## In2Ga2P3As (Cmm2), on the lattice of In2Ga2P3Sb
r²SCAN results
theoretical band gap: 0.7 eV